DFT-HSE06 run on Ta2O5 glass, S on the O site, averaged over sites (remark: this method failed its lab check; a learned potential made the glass) finished: transition level (2+/0) above Ev = 2.34 eV, transition level (2+/0) below Ec = 2.55 eV
DFT-r2SCAN run on La2Si2O7 glass, H on the O site, averaged over sites (remark: the same calculation in HSE06 failed its lab check; a learned potential made the glass) finished: donor level (+/0) above Ev = 4.19 eV, acceptor level (0/-) above Ev = 3.27 eV, transition level (+/-) above Ev = 3.73 eV
DFT-r2SCAN run on SiO2 glass, Zn interstitial, averaged over sites (remark: the same calculation in HSE06 failed its lab check; a learned potential made the glass) finished: double donor level (2+/+) above Ev = 1.96 eV, donor level (+/0) above Ev = 2.60 eV
DFT-r2SCAN run on Si4N2O5 glass, O self-interstitial, averaged over sites (remark: the same calculation in HSE06 failed its lab check in oxides; a learned potential made the glass) finished: donor level (+/0) above Ev = -0.02 eV, acceptor level (0/-) above Ev = 1.98 eV, double acceptor level (-/2-) above Ev = 1.76 eV, transition level (0/2-) above Ev = 1.87 eV
DFT-r2SCAN run on Si2N2O glass, Mo on the Si site, averaged over sites (remark: the same calculation in HSE06 failed its lab check in oxides; a learned potential made the glass) finished: double donor level (2+/+) above Ev = -0.22 eV, donor level (+/0) above Ev = 1.08 eV, acceptor level (0/-) above Ev = 2.66 eV
DFT-HSE06 run on SiN1.333 glass, Au on the Si site, averaged over sites (remark: this method failed its lab check in oxides; a learned potential made the glass) finished: transition level (-/3-) above Ev = 2.40 eV, transition level (-/3-) below Ec = 1.81 eV
DFT-r2SCAN run on InGaZnO4 glass, Cr on the In site, averaged over sites (remark: the same calculation in HSE06 failed its lab check; a learned potential made the glass) finished: triple donor level (3+/2+) above Ev = -0.20 eV, double donor level (2+/+) above Ev = 0.34 eV, donor level (+/0) above Ev = 1.26 eV, transition level (3+/+) above Ev = 0.07 eV
DFT-HSE06 run on HfSiO4 glass, Ce on the Si site, averaged over sites (remark: this method failed its lab check; a learned potential made the glass; the carrier often lies away from the defect) finished: donor level (+/0) above Ev = 0.72 eV, donor level (+/0) below Ec = 5.22 eV
DFT-HSE06 run on TiO2 glass, P on the Ti site, averaged over sites (remark: this method failed its lab check; a learned potential made the glass; the carrier often lies away from the defect) finished: donor level (+/0) above Ev = 3.44 eV, donor level (+/0) below Ec = 0.80 eV
DFT-r2SCAN run on Al2O3 glass, P on the O site, averaged over sites (remark: the same calculation in HSE06 failed its lab check; a learned potential made the glass) finished: donor level (+/0) above Ev = 1.89 eV, acceptor level (0/-) above Ev = 2.36 eV, transition level (+/-) above Ev = 2.13 eV